Formula, Case, Method, Remark, S 2p3/2 chemical shift referenced to the sulfur atom bonded to 2 O in the free SO2 molecule [eV], Initial-state part of BE(S 2p3/2) − BE(2p3/2 of S bonded to 2 O in SO2 gas) [eV], Core-hole screening part of the S 2p3/2 CLS relative to S coordinated to 2 O in an isolated SO2 molecule [eV]
amorphous HfO2 with 6.7 OH per nm², "S atom (bonded to 2 O, and to O of the surface) of intact adsorbed SO2, coverage 0.84 per nm²", r2SCAN ΔSCF on r2SCAN+rVV10 geometries, "not checked against measurements; one small patch, and a learned potential made the glass", -3.54, -1.33, -2.21